Simulation summary

Compound	Symmetry	Functional	Energy of mixing from Be2GeSiP4 and Be2GeSiAs4 in the I-4 structure [meV/atom]
triclinic As3 Be2 Ge1 P1 Si1	P1, no. 1	DFT-HSE06	3.993